We ran SevenNet-0 (machine-learned potential) on MoFeB2 [I4_1md, no. 109] and found that its Voigt–Reuss–Hill shear modulus is 56.23 GPa, its modulus of elasticity (Hill average) is 157.0 GPa, its elastic stiffness constant C11 is 333.6 GPa, its elastic stiffness constant C12 is 182.8 GPa, its elastic stiffness constant C13 is 230.7 GPa and its elastic stiffness constant C33 is 305.0 GPa. When NbVN2 [Pmm2, no. 25] is calculated with PET-OMat-S (machine-learned potential), the Voigt–Reuss–Hill shear modulus is 223.7 GPa, the modulus of elasticity (Hill average) is 545.7 GPa, the ν_VRH is 0.220, the longitudinal acoustic velocity (polycrystalline average) is 9.304 km s⁻¹, the shear sound speed (polycrystalline) is 5.576 km s⁻¹ and the Debye temperature from elastic constants is 854.8 K.